First-principles data

Crystal & Space group & Theory & Bulk elastic modulus [GPa] \\
\hline
Fe2GeS4 & Pnma & r²SCAN & 67 \\
tetragonal Mn$_{2}$CoB$_{2}$ & P4/mbm, #127 & r²SCAN & 221 \\
RbK2LuV2O8 & P-3m1 & r²SCAN & 54 \\
orthorhombic CaYSi$_{2}$ & Amm2, #38 & r²SCAN & 74 \\
CaTaWO6 & P42nm & r²SCAN+U & 187 \\
Sc6Pd5Ag & Immm & r²SCAN & 116 \\
trigonal LiAcBe$_{2}$H$_{8}$ & P$\bar{3}$, #147 & r²SCAN & 23 \\
trigonal FeBPO$_{4}$(OH)$_{2}$ & P3$_{2}$21, #154 & r²SCAN+U & 94 \\
ScZr2TiO & P4/mmm & r²SCAN & 122 \\
Co3Si & Fm-3m & r²SCAN & 225 \\
tetragonal Zr$_{4}$VRu$_{5}$ & P4/mmm, #123 & r²SCAN & 199 \\
monoclinic Zr$_{8}$C$_{3}$N$_{2}$ & C2/m, #12 & r²SCAN & 161 \\